Calculated properties

DFT (PBE) gives Mn1 O4 Ru1 (space group Cmmm, No. 65) (remark: doubtful) a magnetic moment of 0.26 μB/atom. DFT (PBEsol) gives a nanosheet of Br1 C4 I3 Y4 an average nearest-neighbor distance ⟨d_NN⟩ of 2.220 Å, an out-of-plane distance between the outermost atoms of 6.976 Å, a length of lattice vector a of 3.809 Å, a unit-cell parameter b of 7.098 Å, an average distance between I and its 3 nearest neighbours of 3.102 Å and an average distance between Br and its 3 nearest neighbours of 2.916 Å.